HSE06 run on anatase titanium dioxide, migration of the Ru interstitial, path: the lowest for long-range travel, charge +2 (remark: not checked against measurements) finished: lowest principal component of the activation elastic dipole tensor, transition state minus the orientation average of the ground state (positive if the crystal expands) = -5.1 eV, intermediate principal value of the saddle-point elastic dipole tensor relative to the orientation-averaged ground state (positive = expansive) = -0.7 eV, highest principal value of the activation elastic dipole tensor (saddle point minus orientation-averaged ground state, positive for expansion) = 9.3 eV
r²SCAN run on quartz-type germanium dioxide, migration of the Mo interstitial, path: the lowest for long-range travel along one line, charge +2 (remark: a rival form or path lies close; the supercell may bias an open shell's anisotropy; not checked against measurements) finished: lowest principal component of the activation elastic dipole tensor, transition state minus the orientation average of the ground state (positive if the crystal expands) = -6.1 eV, intermediate principal value of the saddle-point elastic dipole tensor relative to the orientation-averaged ground state (positive = expansive) = -1.3 eV, highest principal value of the activation elastic dipole tensor (saddle point minus orientation-averaged ground state, positive for expansion) = 4.5 eV
PBEsol run on rock-salt tantalum carbide, diffusion of the In_Ta-v_Ta complex, path: the lowest for long-range travel (remark: a rival form or path lies close; not checked against measurements) finished: lowest principal component of the activation elastic dipole tensor, transition state minus the orientation average of the ground state (positive if the crystal expands) = 2.5 eV, intermediate principal value of the saddle-point elastic dipole tensor relative to the orientation-averaged ground state (positive = expansive) = 9.1 eV, highest principal value of the activation elastic dipole tensor (saddle point minus orientation-averaged ground state, positive for expansion) = 33.5 eV
HSE06 run on C-type yttrium oxide, migration of the Ta interstitial, path: the lowest for long-range travel, charge +2 (remark: a change of spin could lower the barrier; the supercell may bias an open shell's anisotropy; not checked against measurements) finished: lowest principal component of the activation elastic dipole tensor, transition state minus the orientation average of the ground state (positive if the crystal expands) = -12.4 eV, intermediate principal value of the saddle-point elastic dipole tensor relative to the orientation-averaged ground state (positive = expansive) = 1.0 eV, highest principal value of the activation elastic dipole tensor (saddle point minus orientation-averaged ground state, positive for expansion) = 14.5 eV
r²SCAN run on MgO (Fm-3m), Co migration by the interstitial mechanism, path: the lowest for long-range travel, charge +1 (remark: a rival form or path lies close; the supercell may bias an open shell's anisotropy; not checked against measurements) finished: lowest principal component of the activation elastic dipole tensor, transition state minus the orientation average of the ground state (positive if the crystal expands) = -13.2 eV, intermediate principal value of the saddle-point elastic dipole tensor relative to the orientation-averaged ground state (positive = expansive) = 3.4 eV, highest principal value of the activation elastic dipole tensor (saddle point minus orientation-averaged ground state, positive for expansion) = 12.1 eV
r²SCAN run on gallium arsenide, diffusion of the Hf_Ga-v_Ga complex, path: the lowest for long-range travel, charge -2 (remark: a rival form or path lies close; this method missed its lab check) finished: lowest principal component of the activation elastic dipole tensor, transition state minus the orientation average of the ground state (positive if the crystal expands) = -3.2 eV, intermediate principal value of the saddle-point elastic dipole tensor relative to the orientation-averaged ground state (positive = expansive) = 0.6 eV, highest principal value of the activation elastic dipole tensor (saddle point minus orientation-averaged ground state, positive for expansion) = 5.1 eV
r²SCAN run on theta-alumina, diffusion of the Be_Al-v_Al complex, path: the lowest for long-range travel along one line, charge -4 (remark: the pair may not be bound; a rival form or path lies close; not checked against measurements) finished: lowest principal component of the activation elastic dipole tensor, transition state minus the orientation average of the ground state (positive if the crystal expands) = -3.9 eV, intermediate principal value of the saddle-point elastic dipole tensor relative to the orientation-averaged ground state (positive = expansive) = -0.1 eV, highest principal value of the activation elastic dipole tensor (saddle point minus orientation-averaged ground state, positive for expansion) = 24.8 eV
r²SCAN run on alpha-calcium fluoride, diffusion of the Na_Ca-v_Ca complex, path: the lowest for long-range travel, charge -3 (remark: the pair may not be bound; not checked against measurements) finished: lowest principal component of the activation elastic dipole tensor, transition state minus the orientation average of the ground state (positive if the crystal expands) = -1.8 eV, intermediate principal value of the saddle-point elastic dipole tensor relative to the orientation-averaged ground state (positive = expansive) = 7.0 eV, highest principal value of the activation elastic dipole tensor (saddle point minus orientation-averaged ground state, positive for expansion) = 11.7 eV
r²SCAN run on hafnium silicate (I41/amd), migration of the Zn interstitial, path: the lowest for long-range travel along one line, charge 0 (remark: not checked against measurements) finished: lowest principal component of the activation elastic dipole tensor, transition state minus the orientation average of the ground state (positive if the crystal expands) = -14.7 eV, intermediate principal value of the saddle-point elastic dipole tensor relative to the orientation-averaged ground state (positive = expansive) = 1.5 eV, highest principal value of the activation elastic dipole tensor (saddle point minus orientation-averaged ground state, positive for expansion) = 1.8 eV
r²SCAN run on θ-tantalum nitride (P-6m2), diffusion of the Sn_Ta-v_Ta complex, path: the lowest for long-range travel (remark: a rival form or path lies close; not checked against measurements) finished: lowest principal component of the activation elastic dipole tensor, transition state minus the orientation average of the ground state (positive if the crystal expands) = -2.6 eV, intermediate principal value of the saddle-point elastic dipole tensor relative to the orientation-averaged ground state (positive = expansive) = 3.9 eV, highest principal value of the activation elastic dipole tensor (saddle point minus orientation-averaged ground state, positive for expansion) = 15.9 eV
PBEsol run on zircon-type ZrSiO4, migration of the Br interstitial, path: the lowest for long-range travel along one line, charge +1 (remark: a rival form or path lies close; not checked against measurements) finished: lowest principal component of the activation elastic dipole tensor, transition state minus the orientation average of the ground state (positive if the crystal expands) = -6.1 eV, intermediate principal value of the saddle-point elastic dipole tensor relative to the orientation-averaged ground state (positive = expansive) = 0.1 eV, highest principal value of the activation elastic dipole tensor (saddle point minus orientation-averaged ground state, positive for expansion) = 17.9 eV
PBEsol run on cuprite (cuprous oxide), migration of the Ni interstitial, path: the lowest for long-range travel, charge +1 (remark: a rival form or path lies close; the supercell may bias an open shell's anisotropy; not checked against measurements) finished: lowest principal component of the activation elastic dipole tensor, transition state minus the orientation average of the ground state (positive if the crystal expands) = -7.5 eV, intermediate principal value of the saddle-point elastic dipole tensor relative to the orientation-averaged ground state (positive = expansive) = -6.0 eV, highest principal value of the activation elastic dipole tensor (saddle point minus orientation-averaged ground state, positive for expansion) = -3.4 eV
PBEsol run on sinoite (disilicon dinitride oxide), migration of the Cu interstitial, path: the lowest for long-range travel along one line, charge 0 (remark: the supercell may bias an open shell's anisotropy; not checked against measurements) finished: lowest principal component of the activation elastic dipole tensor, transition state minus the orientation average of the ground state (positive if the crystal expands) = -2.5 eV, intermediate principal value of the saddle-point elastic dipole tensor relative to the orientation-averaged ground state (positive = expansive) = 1.5 eV, highest principal value of the activation elastic dipole tensor (saddle point minus orientation-averaged ground state, positive for expansion) = 1.6 eV
r²SCAN run on zinc-blende boron arsenide, migration of the Be interstitial, path: the lowest for long-range travel, charge +2 (remark: not checked against measurements) finished: lowest principal component of the activation elastic dipole tensor, transition state minus the orientation average of the ground state (positive if the crystal expands) = 0.6 eV, intermediate principal value of the saddle-point elastic dipole tensor relative to the orientation-averaged ground state (positive = expansive) = 3.3 eV, highest principal value of the activation elastic dipole tensor (saddle point minus orientation-averaged ground state, positive for expansion) = 3.3 eV
RPBE run on bcc tantalum, diffusion of the Ti_Ta-v_Ta complex, path: the lowest for long-range travel (remark: a rival form or path lies close; the same calculation in PBEsol missed its lab check) finished: lowest principal component of the activation elastic dipole tensor, transition state minus the orientation average of the ground state (positive if the crystal expands) = -3.2 eV, intermediate principal value of the saddle-point elastic dipole tensor relative to the orientation-averaged ground state (positive = expansive) = 1.1 eV, highest principal value of the activation elastic dipole tensor (saddle point minus orientation-averaged ground state, positive for expansion) = 1.7 eV
r²SCAN run on aluminum arsenide, migration of the Au interstitial, path: the lowest for long-range travel, charge +1 (remark: a rival form or path lies close; not checked against measurements) finished: lowest principal component of the activation elastic dipole tensor, transition state minus the orientation average of the ground state (positive if the crystal expands) = -2.2 eV, intermediate principal value of the saddle-point elastic dipole tensor relative to the orientation-averaged ground state (positive = expansive) = -1.3 eV, highest principal value of the activation elastic dipole tensor (saddle point minus orientation-averaged ground state, positive for expansion) = -1.3 eV
r²SCAN run on A-lanthanum oxide, migration of the Pt interstitial, path: the lowest for long-range travel within one plane, charge +2 (remark: a rival form or path lies close; not checked against measurements) finished: lowest principal component of the activation elastic dipole tensor, transition state minus the orientation average of the ground state (positive if the crystal expands) = -3.9 eV, intermediate principal value of the saddle-point elastic dipole tensor relative to the orientation-averaged ground state (positive = expansive) = -2.3 eV, highest principal value of the activation elastic dipole tensor (saddle point minus orientation-averaged ground state, positive for expansion) = 11.2 eV
PBEsol run on cassiterite (tin dioxide), migration of the Fe interstitial, path: the lowest for long-range travel along one line, charge +3 (remark: the supercell may bias an open shell's anisotropy; not checked against measurements) finished: lowest principal component of the activation elastic dipole tensor, transition state minus the orientation average of the ground state (positive if the crystal expands) = 2.2 eV, intermediate principal value of the saddle-point elastic dipole tensor relative to the orientation-averaged ground state (positive = expansive) = 2.2 eV, highest principal value of the activation elastic dipole tensor (saddle point minus orientation-averaged ground state, positive for expansion) = 2.4 eV
PBEsol run on BN (F-43m), S migration by the interstitial mechanism, path: the lowest for long-range travel, charge 0 (remark: not checked against measurements) finished: lowest principal component of the activation elastic dipole tensor, transition state minus the orientation average of the ground state (positive if the crystal expands) = -24.0 eV, intermediate principal value of the saddle-point elastic dipole tensor relative to the orientation-averaged ground state (positive = expansive) = -2.3 eV, highest principal value of the activation elastic dipole tensor (saddle point minus orientation-averaged ground state, positive for expansion) = 21.7 eV
HSE06 run on rhombohedral lanthanum aluminate, migration of the Ca interstitial, path: the lowest for long-range travel along one line, charge +2 (remark: rough, as the host's stress is far from linear; a rival form or path lies close; an unconfirmed saddle; not checked against measurements) finished: lowest principal component of the activation elastic dipole tensor, transition state minus the orientation average of the ground state (positive if the crystal expands) = -13.2 eV, intermediate principal value of the saddle-point elastic dipole tensor relative to the orientation-averaged ground state (positive = expansive) = -1.6 eV, highest principal value of the activation elastic dipole tensor (saddle point minus orientation-averaged ground state, positive for expansion) = 26.9 eV
PBEsol run on monoclinic zirconia (P21/c), migration of the Pt interstitial, path: the lowest for long-range travel along one line, charge +2 (remark: a rival form or path lies close; not checked against measurements) finished: lowest principal component of the activation elastic dipole tensor, transition state minus the orientation average of the ground state (positive if the crystal expands) = -2.2 eV, intermediate principal value of the saddle-point elastic dipole tensor relative to the orientation-averaged ground state (positive = expansive) = 14.0 eV, highest principal value of the activation elastic dipole tensor (saddle point minus orientation-averaged ground state, positive for expansion) = 17.8 eV
PBEsol run on zinc-blende SiGe (F-43m), Mn migration by the interstitial mechanism, an ordered alloy, path: the lowest for long-range travel, charge 0 (remark: an unconfirmed saddle; not checked against measurements) finished: lowest principal component of the activation elastic dipole tensor, transition state minus the orientation average of the ground state (positive if the crystal expands) = 1.5 eV, intermediate principal value of the saddle-point elastic dipole tensor relative to the orientation-averaged ground state (positive = expansive) = 2.8 eV, highest principal value of the activation elastic dipole tensor (saddle point minus orientation-averaged ground state, positive for expansion) = 3.7 eV
r²SCAN run on zinc-blende ZnS (F-43m), Pd migration by the interstitial mechanism, path: the lowest for long-range travel, charge 0 (remark: not checked against measurements) finished: lowest principal component of the activation elastic dipole tensor, transition state minus the orientation average of the ground state (positive if the crystal expands) = 0.9 eV, intermediate principal value of the saddle-point elastic dipole tensor relative to the orientation-averaged ground state (positive = expansive) = 2.3 eV, highest principal value of the activation elastic dipole tensor (saddle point minus orientation-averaged ground state, positive for expansion) = 3.5 eV